α-cristobalite SiO2(101) with 4.9 single silanols per nm², reaction O-SbCl2* + Te(SiMe3)2 → O-SbCl(Te(SiMe3))* + SiMe3Cl (ligand swap with a co-reactant; following O-H* + SbCl3 → O-SbCl2* + HCl; the grafted Sb is bonded to one O of the surface), 1.63 nm² cell by r2SCAN+rVV10 => transition-state interatomic distance of the Sb–Te bond made in the reaction 2.79 Å, transition-state interatomic distance of the Si–Cl bond made in the reaction 2.50 Å, d(Te–Si) at the TS (bond cleaved) 3.20 Å, d(Sb–Cl) at the TS (bond cleaved) 2.84 Å, lower bound on ν‡ (imaginary mode, absolute value) 122 cm⁻¹